Compound & Symmetry & Functional & Cell volume per atom [Å3/atom] \\
\hline
Ag1 Bi1 Ge2 P4 & I$\bar{4}$ & SevenNet-0 (machine-learned potential) & 23.9 \\